Calculated properties

transition-state theory on r2SCAN+rVV10 predicts that HfCl4 adsorbed on a full inhibitor layer of N,N-dimethylaniline (bound by PhNMe2 → C8H10N* + ½ H2; 2.0 per nm²) on W(110) (clean surface) (1.48 nm² periodic slab model) (remark: not checked against measurements; with estimated vibrations) has a molecular desorption activation energy from the local Arrhenius slope at 250 °C of 1.10 eV, a log10 of the prefactor of molecular desorption in s⁻¹ at 250 °C of 18.3, a log10 of the molecular desorption rate constant in s⁻¹ at 150 °C of 5.2, a log10 of the molecular desorption rate constant in s⁻¹ at 250 °C of 7.7 and a log10 of the molecular desorption rate constant in s⁻¹ at 350 °C of 9.4.